Calculated properties

CuBiSeO(100) in P4/nmm, d_slab = 7.9 Å / PBE+U (remark: doubtful: it includes the strain energy of another functional's geometry) / surface energy: 0.39 J/m2
SnSrN₂ in P4/nmm / DFT-PBE / calculated band gap: 0.53 eV
tin(IV) oxide(0001) in P3₁21, d_slab = 10.4 Å / DFT-r2SCAN (remark: doubtful: it includes the strain energy of another functional's geometry) / surface energy: 0.70 J/m2
CdCaBr₄ in C2/m, two-dimensional (2D) nanosheet, 2 layers thick / PBE+D3(BJ) / mean distance to the nearest neighbour: 2.823 Å / height between the outermost atoms: 9.562 Å / mean spacing of the layers: 6.341 Å
HfZrGeSiO8 in I-4 / SevenNet-l3i5+D3(BJ) (machine-learned potential) / shear modulus (Hill average): 88.88 GPa / Young's modulus (Hill average): 236.3 GPa / elastic constant C11: 378.1 GPa / elastic constant C12: 185.0 GPa / elastic constant C13: 156.7 GPa / elastic constant C33: 331.9 GPa
Sn₄Cu(110) in Ccce, d_slab = 11.1 Å / DFT-PBEsol (remark: doubtful) / density of states within about 0.2 eV of the Fermi level: 0.462 states/eV per atom
ordered Cd₀.₅Zn₀.₅Te(112̄0) in R3m, d_slab = 9.0 Å / HSE06+D3(BJ) / calculated band gap: 2.29 eV
PdTh(001) in Pnma, d_slab = 14.5 Å / rVV10 / work function: 3.39 eV
delafossite copper indium oxide / DFT (LDA) (remark: doubtful: it includes the strain energy of another functional's geometry) / formation energy: -1.27 eV/atom
wurtzite boron monophosphide(101̄0), d_slab = 5.5 Å / DFT-PBE / mean distance to the nearest neighbour: 1.885 Å / distance between the film's outermost nuclei: 3.772 Å / shortest distance between two atoms: 1.844 Å
Cu₂Co(0001) in P3̄m1, d_slab = 19.0 Å / DFT-PBE / density of states within about 0.2 eV of the Fermi level: 0.831 states/eV per atom / spin polarisation near the Fermi level: -58.79 % / largest spin moment on one atom: 1.615 μB
SiO2 in Pna21, (010) surface, 7.1 Å film / DFT-r2SCAN / ionization energy: 8.24 eV; vs experiment: SiO2 (amorphous): ionisation energy 9.4 eV
Ti₂SiTe₆ in C2/m / DFT-PBE / lattice constant a: 20.27 Å / lattice constant b: 3.739 Å / lattice constant c: 6.701 Å / density: 5.816 g/cm³ / mean distance to the nearest neighbour: 2.750 Å / β of the conventional cell: 90.97 °
ordered Sn₀.₅Ge₀.₅Bi₂Te₄ in Cm / PBE+D3(BJ) / mean spacing of the layers: 13.76 Å
GaIn₂AsP₂ in P4mm / PET-OMAD-S (machine-learned potential) / highest zone-centre vibration of the computed cell: 300.9 cm⁻¹ / energy of mixing from In3AsP2 and Ga3AsP2 in the P4mm structure: 41.77 meV/atom
ordered Ge₀.₃₇₅Si₀.₆₂₅ in Amm2 / r2SCAN+rVV10 (remark: doubtful: it includes the strain energy of another functional's geometry) / formation energy: 0.01 eV/atom
ordered HfSe₁.₅Te₀.₅ in P3m1, P-on-Se substitution (site 3 of 3), 1 out of 12 / DFT (LDA) / density of states within about 0.4 eV of the Fermi level: 0.214 states/eV per atom
In₂BAs₃(112̄0) in P3m1, d_slab = 6.1 Å / DFT-PBEsol (remark: doubtful: it includes the strain energy of another functional's geometry) / surface energy: 0.22 J/m2
C₂Si(112̄0) in P3m1, d_slab = 8.8 Å / DFT-PBEsol / ionization energy: 4.96 eV
ordered Cd₀.₂Zn₀.₈Se(100) in I4̄m2, d_slab = 6.1 Å / DFT-PBEsol / electron affinity: 3.88 eV
Pt₃S₂Se₄ in C2/m / PBE+D3(BJ) / lattice constant a: 6.419 Å / lattice constant b: 11.12 Å / lattice constant c: 4.809 Å / density: 9.343 g/cm³ / mean distance to the nearest neighbour: 2.457 Å / β of the conventional cell: 90.31 °
half-Heusler BiPtGd, Ag-on-Bi substitution, 1 out of 8 / DFT-PBE / lattice constant a: 6.781 Å / mean distance from the doped site to its 4 nearest neighbours: 2.996 Å / change in volume per atom: -0.367 %
indium metal(101̄0) in P6₃/mmc, d_slab = 8.6 Å / DFT-PBEsol / work function: 3.95 eV; vs experiment: In (I4/mmm): work function 4 eV
SnHfSr₂O₆(100) in I4/m, d_slab = 5.6 Å / SevenNet-0 (machine-learned potential) / surface energy: 0.92 J/m2